Simulation summary

## AgGeSiP3 [Cm]
r2SCAN meta-GGA results
rms displacement of Ag along the a axis at 298 K: 0.106 Å
b-axis RMS displacement of Ag at 298 K: 0.138 Å
u_rms,∥c(Ag, 298 K): 0.107 Å
rms displacement of Ge along the a axis at 298 K: 0.083 Å
b-axis RMS displacement of Ge at 298 K: 0.086 Å
u_rms,∥c(Ge, 298 K): 0.086 Å

## TaLiO2 [P6_3/mmc]
r2SCAN + SOC results
intrinsic S at 900 K: 573 μV/K

## MnNiPtAl [I-4m2]
r2SCAN + SOC results
orbital contribution to the Mn magnetic moment with spins oriented along the c axis: 0.031 μ_B
orbital contribution to the Ni magnetic moment with spins oriented along the c axis: 0.029 μ_B
orbital contribution to the Pt magnetic moment with spins oriented along the c axis: 0.050 μ_B
orbital contribution to the Al magnetic moment with spins oriented along the c axis: -0.006 μ_B
Mn orbital magnetic moment (spin quantization axis along a): 0.023 μ_B
Ni orbital magnetic moment (spin quantization axis along a): 0.020 μ_B

## C10H6N2O4 [P-1], Cl at the O position (ClO), site 2i at 0.29 0.43 0.92
r2SCAN+rVV10 with HSE06 band edges results
(0/−) charge transition level below the CBM: 0.19 eV